Simulation summary

HfSiO4 [I41/amd], B on Si's site next to F on O's site, charge +1, spin 1/2, about Cs symmetry, nucleus: B with 3 O at 1.35 to 1.43 Å, part of the defect, 1.43 Å from the atom with the most spin
functional: DD-PBE0 on HSE06 geometries
isotropic ¹¹B hyperfine coupling a: -28.7 MHz
axial ¹¹B hyperfine coupling b (A∥ = a + 2b): 4.51 MHz
quadrupole coupling eQVzz/h of ¹¹B: 3.27 MHz
net spin on the atom (in its Voronoi cell): -0.018 electrons

c-BN, C on the N site complexed with Si on the B site, charge +1, spin 1/2, about C3v symmetry, nucleus: B with 4 N at 1.56 Å, 2.83 Å from the atom with the most spin, mean of 3 alike
functional: HSE
remark: probably depends on the cell's size; in a test radical the isotropic part was over 25% off the all-electron value
isotropic ¹¹B hyperfine coupling a: -5.09 MHz
axial ¹¹B hyperfine coupling b (A∥ = a + 2b): 0.40 MHz